Calculated properties

Neutral V_Sn (next to 2 Sb, 2 Se and 2 Te) in Sn4Sb2TeSe (Fmm2, #42) (32 atoms/cell) was studied in PBEsol, where its density of states within about 0.4 eV of the Fermi level equals 0.440 states/eV per atom.
Neutral V_La (site 1 of 3) in lanthanum indium oxide (La3InO3) (C2/m, #12) (28 atoms/cell) was studied in BEEF-vdW (remark: doubtful), where its density of states within about 0.4 eV of the Fermi level equals 0.403 states/eV per atom.